DFT results

the hcp Ru (11-24)[1-100] symmetrical tilt grain boundary containing O (interstitial, 3.1 solute atoms per nm²) was studied in PBEsol + Landauer transport (remark: the same calculation in r2SCAN missed its lab check on pure metals' clean boundaries; may not be converged), where its ΔRA relative to the clean boundary equals -0.14 fΩ m², its RA equals 0.601 fΩ m², its mean electron reflection probability equals 51.3 % and its G/A (Landauer) equals 0.8533 ×10¹⁵ S/m². P at the Σ5 twist boundary on the (001) plane of bcc Mo (substituting for Mo, 1.01 solute atoms per nm²) was studied in r2SCAN + Landauer transport (remark: this method missed its lab check on pure metals' clean boundaries; may not be converged), where its ΔRA relative to the clean boundary equals 0.010 fΩ m², its RA equals 1.13 fΩ m², its mean electron reflection probability equals 58.3 % and its G/A (Landauer) equals 0.5160 ×10¹⁵ S/m². Si at the Σ17 (410)[001] symmetric tilt grain boundary in fcc Cu (substituting for Cu, 1.26 solute atoms per nm²) was studied in PBEsol + Landauer transport (remark: the same calculation in r2SCAN missed its lab check on pure metals' clean boundaries; may not be converged), where its ΔRA relative to the clean boundary equals 0.042 fΩ m², its RA equals 0.170 fΩ m², its mean electron reflection probability equals 16.2 % and its G/A (Landauer) equals 0.9533 ×10¹⁵ S/m². phosphorus impurity at the Σ5 (210)[001] symmetric tilt boundary in fcc iridium (substituting for Ir, 1.21 solute atoms per nm²) was studied in PBEsol + Landauer transport (remark: the same calculation in r2SCAN missed its lab check on pure metals' clean boundaries; may not be converged), where its ΔRA relative to the clean boundary equals 0.102 fΩ m², its RA equals 0.550 fΩ m², its mean electron reflection probability equals 53.2 % and its G/A (Landauer) equals 0.9675 ×10¹⁵ S/m².